{"formula": "YCuZn", "sg": "Cmcm", "xc": "BEEF-vdW", "formation energy [eV/atom]": -0.32}
{"formula": "ordered Sr0.5Ca0.5O", "sg": "I41/amd, No. 141", "xc": "MACE-MPA-0 (machine-learned potential)", "formation energy [eV/atom]": -2.94}